Simulation summary

RaBaO2 [P-3m1] by DFT (r2SCAN) -> acceptor ionisation energy in the hydrogen-like model 4.57 meV, acceptor Bohr radius 15.2 Å, hydrogenic donor ionization energy E_D 1.34 meV, a_B* of a hydrogen-like donor 56.3 Å, static dielectric constant for point-charge screening 100.2
NaCuH2 [I-42d] by DFT (r2SCAN) -> acceptor ionisation energy in the hydrogen-like model 169.26 meV, acceptor Bohr radius 4.6 Å, hydrogenic donor ionization energy E_D 78.86 meV, a_B* of a hydrogen-like donor 9.7 Å, static dielectric constant for point-charge screening 9.5
Ba2ZrTiO6 [Fm-3m] by DFT (r2SCAN) -> acceptor ionisation energy in the hydrogen-like model 2.96 meV, acceptor Bohr radius 19.8 Å, static dielectric constant for point-charge screening 129.7
Ba3Ti2SnO9 [P-3m1] by r²SCAN+rVV10 -> acceptor ionisation energy in the hydrogen-like model 2.41 meV, acceptor Bohr radius 21.9 Å, static dielectric constant for point-charge screening 147.5
CsH [Pm-3m] by r²SCAN+rVV10 -> acceptor ionisation energy in the hydrogen-like model 74.16 meV, acceptor Bohr radius 8.4 Å, static dielectric constant for point-charge screening 11.4
AgGaTeS [Cc] by r²SCAN+rVV10 -> acceptor ionisation energy in the hydrogen-like model 51.13 meV, acceptor Bohr radius 12.5 Å, hydrogenic donor ionization energy E_D 15.36 meV, a_B* of a hydrogen-like donor 43.2 Å, static dielectric constant for point-charge screening 10.8
CsRbH2 [P4/mmm] by r²SCAN+rVV10 -> acceptor ionisation energy in the hydrogen-like model 84.44 meV, acceptor Bohr radius 7.8 Å, hydrogenic donor ionization energy E_D 63.67 meV, a_B* of a hydrogen-like donor 10.2 Å, static dielectric constant for point-charge screening 10.9